compound	system	method	remark	reaction enthalpy at 298 K [eV]
formation of solid molybdenum from MoBr$_4$(g) and 4/3 (CH$_3$)$_3$CNH$_2$(g) with evolution of 4/3 CH$_3$C(CH$_2$)CH$_3$(g), 2/3 N$_2$(g) and 4 HBr(g)	-	ωB97M-V with measured sublimation enthalpies	this method missed its lab check	1.30
the reaction Ru(CH2CHCHCH2)(PhEt)(g) + 24 H2O(g) → Ru(s) + 12 CO2(g) + 32 H2(g)	PhEt: ethylbenzene	ωB97M(2) with measured sublimation enthalpies	the same calculation in ωB97M-V missed its lab check	9.38